We ran DD-PBE0 on HSE06 geometries on the V_{Al}–Zr_{Al} center in aluminum nitride (AlN) (charge -1, spin 1/2, about C1 symmetry, nucleus: N with 4 Al at 1.89 to 1.90 Å, 2.89 Å from the atom with the most spin, the higher in isotropic coupling's size of 2 such) and found that its isotropic ¹⁴N hyperfine coupling a is 4.33 MHz, its axial ¹⁴N hyperfine coupling b (A∥ = a + 2b) is 2.04 MHz, its quadrupole coupling eQVzz/h of ¹⁴N is -0.05 MHz and its net spin on the atom (in its Voronoi cell) is 0.035 electrons.

We ran hybrid DFT (HSE06) on the Sn_{Ga}–Cd_{Ga} center in gallium(III) nitride (GaN) (charge +1, spin 1/2, about Cs symmetry, nucleus: N with 3 Ga at 1.95 Å and 1 Cd at 2.25 Å, with the most spin) and found that its isotropic ¹⁴N hyperfine coupling a is 20.8 MHz, its axial ¹⁴N hyperfine coupling b (A∥ = a + 2b) is 27.7 MHz, its quadrupole coupling eQVzz/h of ¹⁴N is 3.90 MHz, its field-gradient asymmetry η is 0.01, its net spin on the atom (in its Voronoi cell) is 0.573 electrons and its net s spin on the atom (in its PAW sphere) is 0.015 electrons.